First-principles data

HSE06 ΔSCF on r2SCAN geometries run on low-density amorphous InGaZnO4 (5.24 g/cm³), Ga atom (with a share of the trapped electrons; neighbours O at 1.84, 1.84 and 2.00 Å; nearest metal Ga at 2.42 Å; 3.32 Å from the defect) at interstitial H (charge -1; as a hydroxyl; nearest metals Zn at 2.5 Å, Ga at 2.7 Å, In at 2.9 Å, Ga at 3.3 Å and Ga at 3.6 Å) (remark: not checked against measurements; a learned potential made the glass; metals trap two of the electrons, and in HSE06 such forms are almost never as stable as charge +1; includes a lasting rearrangement of the glass; without the cell's charged background, about 0.2 eV higher per unit of positive charge) finished: XPS chemical shift ΔEb of the Ga 2p level relative to its mean in the defect-free film = -0.29 eV